Computed values

* indiffusion of atomic nitrogen at the nickel/silicon-terminated NiSi(111) surface, axes b < a < c, 1.3 N atoms/nm², from its most stable site up to 2.15 Å deep to that 2.15 to 4.3 Å deep: r2SCAN+rVV10 on rescaled rev-vdW-DF2 geometries (remark: not checked against measurements; a whole plane shifted sideways, so it may depend on the slab's size) E<sub>a</sub> (overall, without ZPE) 1.28 eV